DFT results

* the reaction Ir(CH2CHCH2)2* + H* → Ir(CH2CHCH2)* + CH3CHCH2* on Al/Ir-terminated IrAl(110): RPBE//rev-vdW-DF2 (remark: this method puts whole depositions too far uphill; a bond is so stretched that an adsorbate may be little more than its pieces) reaction energy (each species adsorbed separately) -0.42 eV
* twofold-coordinated N with a dangling bond (bonded to two Si) near the Si₂N₂O/Si(001) interface, depth 4.6 Å in a-Si₂N₂O from interface 1, Fermi level at the Si valence-band maximum, referenced to H₂ molecules: r2SCAN (remark: one site in one model; not checked against measurements) formation energy from the H-passivated site (charge -1) 1.71 eV
* β-silicon carbide, Zr_C defect, charge state 0, off-center Zr resembling a vacancy-interstitial pair, defect density 1e20 cm⁻³: r2SCAN + T-matrix and Boltzmann transport (remark: this method missed its lab check; may not be converged in the phonon mesh) reduction of the lattice thermal conductivity at 300 K 72 %, added thermal resistivity at 300 K 5.0 m K/kW
* a-In-Zn-O (cation ratio In:Zn = 1:5), Zn atom (bonded to 4 O; 2.39 Å from the defect) at interstitial H (charge -1; as a hydroxyl; nearest metals Zn at 2.3 Å, Zn at 2.4 Å, Zn at 2.4 Å, Zn at 2.5 Å and In at 2.8 Å): r2SCAN (remark: such values missed their lab check; a learned potential made the glass; it may ionize in a larger cell; metals trap two of the electrons, and in HSE06 such forms are almost never as stable as charge +1) quadrupole coupling C_Q of ⁶⁷Zn 22.1 MHz, field-gradient asymmetry η 0.50
* InGaZnO₄ quenched into the amorphous state at 3 K ps⁻¹, O atom (bonded to 1 In and 2 Ga; 2.28 Å from the defect) at an O vacancy (charge 0; the missing O was bonded to 2 In, 1 Ga and 1 Zn; nearest metals Ga at 1.5 Å, Zn at 1.8 Å, In at 2.0 Å, In at 2.5 Å and Zn at 3.3 Å): HSE06 on r2SCAN geometries (remark: such values missed their lab check; a learned potential made the glass) quadrupole coupling C_Q of ¹⁷O 5.00 MHz
* alpha-quartz silica (space group P3₂21), Ir_Si defect, charge +2, spin 1/2, about C2 symmetry, nucleus: O with 1 Si at 1.74 Å and 1 Ir at 1.77 Å, 1.77 Å from the atom with the most spin, mean of 2 alike: r2SCAN on HSE06 geometries (remark: in a test radical the isotropic part was over 25% off the all-electron value) isotropic ¹⁷O hyperfine coupling a -15.1 MHz, axial ¹⁷O hyperfine coupling b (A∥ = a + 2b) -21.3 MHz
* WSi₂ (tungsten disilicide) (space group I4/mmm), vacancy-mediated migration of platinum, replacing silicon, with a silicon-site vacancy as its partner: RPBE on r2SCAN geometries (remark: not checked against measurements; activation energies built on it missed their lab check) migration barrier (within the (001) plane) 0.53 eV, upper bound on the migration barrier (in all three dimensions) 2.39 eV, top of the highest hop in which the guest moves (above the lowest guest-vacancy pair) 0.31 eV
* Σ17(530)[001] STGB in fcc Ir: PBEsol with spin–orbit coupling + Landauer transport (remark: the same calculation in r2SCAN missed its lab check) specific resistance 0.551 fΩ m², mean electron reflection probability 51.8 %, Landauer conductance per area 0.9406 ×10¹⁵ S/m²
* CaSi (calcium monosilicide) (space group Cmcm), stoichiometric compound: PBEsol + transition-state theory with r2SCAN vibrations (remark: the same calculation in r2SCAN missed its lab check on diffusion in compounds; a lower path may exist) Arrhenius activation energy at 300 °C of the net-transport (not tracer) diffusivity of whole formula units (along c) 2.77 eV, log10 of the net-transport (not tracer) diffusivity of whole formula units in cm²/s at 100 °C (along c) -38.1, log10 of the net-transport (not tracer) diffusivity of whole formula units in cm²/s at 300 °C (along c) -25.0, log10 of the net-transport (not tracer) diffusivity of whole formula units in cm²/s at 400 °C (along c) -21.4
* reaction Ru(C6H6)(chd)(g) + 12 (CH3)2NNH2(g) → Ru(s) + 12 CH3NCH2(g) + 12 HCN(g) + 19 H2(g), chd: 1,3-cyclohexadiene: ωB97M(2) with measured sublimation enthalpies (remark: the same calculation in ωB97M-V missed its lab check) reaction enthalpy at 298 K 15.16 eV
* Zr₂CuSi₄ (space group Cmcm), geometry optimized at the r²SCAN level, axis convention c < a < b: r2SCAN product ρλ of resistivity and mean free path (constant mean free path, along a) 17.0 ×10⁻¹⁶ Ω m², product ρλ of resistivity and mean free path (constant mean free path, along b) 51.2 ×10⁻¹⁶ Ω m², product ρλ of resistivity and mean free path (constant mean free path, along c) 20.6 ×10⁻¹⁶ Ω m², product ρλ of resistivity and mean free path (constant mean free path, from the conductivity's mean over directions) 23.6 ×10⁻¹⁶ Ω m²
* GaN (P63mc) with Si on 2.78% of the Ga sites (1.2×10²¹ cm⁻³), periodic array of neutral dopants, at the undoped r2SCAN lattice, no spin-orbit coupling: TASK on r2SCAN geometries (remark: the same calculation in HSE06 missed its lab check) rise of the absorption edge (undoped host with as many electrons in rigid bands) 1.516 eV, optical effective mass (undoped host with as many electrons in rigid bands) 0.445 m_e, unscreened plasma energy (undoped host with as many electrons in rigid bands) 1.95 eV
* hydroxylated α-Al₂O₃(0001) surface with 15.3 bridging OH groups per nm², band of the O-H stretch of hydrogen-bonded OH bonded to two Al (one mode per cell) at the reacting site before the step O-H* + Hf(OMe)4 → O-Hf(OMe)3* + MeOH, computational cell 1.4 nm² in area: PBEsol (remark: not checked against measurements) infrared intensity (per cell, field normal to the surface) 0.3 km/mol
* hydrogen-terminated silicon (111) with one Si-H bond per top-layer atom, etch step (*Si)SiH3 + HF(g) + H2O(g) → *SiH + H2O(g) + SiH3F(g) (HF breaking the last Si-Si back bond, with H2O as the proton's relay), simulation box with 1.15 nm² in-plane area: HSE06-D3(BJ)//r2SCAN+rVV10 with a CCSD(T) cluster correction (remark: r2SCAN+rVV10 missed its lab check on barriers) activation barrier (from the adsorbed state) 1.51 eV, transition-state energy (relative to the separated reactants) 0.93 eV, reverse barrier (from the adsorbed products) 2.27 eV
* Cu(C₂H₅) adsorbate on the aluminum-terminated (001) face of θ-CuAl₂: RPBE//rev-vdW-DF2 (remark: the same calculation in rev-vdW-DF2 missed its lab check) formation energy (against Cu(s), CH4(g) and H2(g)) 1.70 eV
* gas-phase dissociative ionization e⁻ + Hf(EtCp) → Hf⁺ + EtCp + 2 e⁻: PBE0-D3(BJ)//ωB97X-D3(BJ) (remark: not checked against measurements; an atom's spin-orbit lowering may be too small) thermochemical threshold energy at 0 K 10.80 eV
* gas-phase fragmentation of the WSF₃⁻ anion to S⁻ and neutral WF₃: ωB97M-V//ωB97X-D3(BJ) (remark: not checked against measurements; a ground state's spin is unsure) dissociation energy at 0 K 5.08 eV
* the reaction 2 TaCl5(g) + 13/2 [AlH(CH3)2]2(g) → Ta2Al(s) + 5 Al(CH3)3(g) + 4 Al(CH3)2Cl(g) + 3 Al(CH3)Cl2(g) + 13/2 H2(g): r2SCAN+rVV10//rev-vdW-DF2 (remark: this method missed its lab check, putting depositions too far uphill) electronic reaction energy 0.48 eV, reaction free energy with each gas at 1 bar (200 °C) -7.11 eV, reaction free energy with each gas at 1 bar (300 °C) -8.57 eV, reaction free energy with each gas at 1 bar (400 °C) -10.04 eV
* the reaction CH2CH(CH)O* + O* → CH2CH(C)O* + OH* on Mo(321): rev-vdW-DF2 (remark: this method missed its lab check) activation barrier from the separately adsorbed reactants 1.44 eV
* amorphous Si₃N₄ surface with 4.3 F/nm² and 4.3 NH/nm², etch step (*N)2SiF2 + FNO(g) → (*N)SiF3 + *N(NO) (FNO breaking the Si-N back bond; once the site has reacted with 1 HF), 1.16 nm² slab cell, reaction at the Si with starting bonds of 1.58 and 1.58 Å to F and 1.72 and 1.74 Å to N, of which the 1.72 Å one is cleaved: HSE06-D3(BJ)//r2SCAN+rVV10 (remark: not checked against measurements; its edge-sharing tetrahedra may be unusually reactive; one patch of a glass that a learned potential made; one site of one small amorphous model; the surface is metastable, as it has a lower form) reaction energy (from the separated reactants to the product) -1.16 eV
* monoclinic zirconia (space group P2₁/c), In_Zr defect, defect charge of -1: HSE06 on-site force constant of In (softest direction) 14.0 eV/Å², on-site force constant of In (intermediate direction) 17.2 eV/Å², on-site force constant of In (stiffest direction) 18.6 eV/Å²
* solid Mo(C16H20)H2 (C16H20 has SMILES CC(C)(c1ccc[cH-]1)C(C)(C)c1ccc[cH-]1), molecular crystal, space group C2/c, Z = 4 in the primitive cell: PBE0-D4//rev-vdW-DF2 (remark: the same calculation in rev-vdW-DF2 missed its lab check on differences between like compounds) static sublimation energy (no vibrations) 107.3 kJ/mol, sublimation enthalpy at 298 K (estimated as the static energy minus 2RT) 102.3 kJ/mol, D4 dispersion part of the static sublimation energy 111.5 kJ/mol
* SiH₃OCH(CH₂N(CH₃)₂)(CH₃) adsorbed on the Ni(111) surface: r2SCAN+rVV10//rev-vdW-DF2 (remark: the same calculation in rev-vdW-DF2 missed its lab check) adsorption energy (negative if bound) -0.89 eV, formation energy (against CH4(g), NH3(g), H2O(g), SiH4(g) and H2(g)) 3.48 eV
* freestanding (011)-oriented monoclinic HfO₂ (P21/c) thin film with a thickness of 8 cation layers, O-to-N exchange at 3:2, 1× per face per 37 Å² cell: LDA on r2SCAN+rVV10 geometries (remark: not checked against measurements) surface energy (mean of both faces, relative to the crystal and free NH3 and H2O at 0 K) 4.00 J/m², energy relative to the bulk monoclinic (P21/c) phase and free NH3 and H2O at 0 K 1163.5 meV per cation, energy change from the bare film (per 3 O replaced by 2 N, taking up NH3 and giving off H2O, negative if favorable) 5.046 eV, magnitude of the difference between its faces' vacuum levels 0.00 eV